Simulation summary

1. KPbYBr6 in P-31c: r²SCAN shifted to the HSE06 gap with spin–orbit coupling ordinary index no at 589 nm (E ⊥ c) 1.98, refractive index at 589 nm for light polarized along c 1.91